DFT results

r2SCAN gives tetragonal Fe5Co4Rh (#123) a mean atomic volume of 11.8 Å³ per atom.
r2SCAN gives tetragonal YMnSi (#129) a misfit strain for the best symmetry-preserving match to Fe(001) of 0.7 %, a smallest commensurate supercell area on Fe(001) with at most 2% strain of 16 Å², a lattice mismatch strain with Fe(001) for the best simple match that retains symmetry of 0.7 % and a lattice mismatch strain with Fe(001) at the best simple match of 0.7 %.
PBEsol gives B2 HfRh a K_0 of 194 GPa.
r2SCAN+U predicts that FeF3 (P6/mmm) has an enthalpy of formation of -2.62 eV per atom. As measured, FeF3 (R-3c) has a formation enthalpy of -1042 kJ/mol (298 K).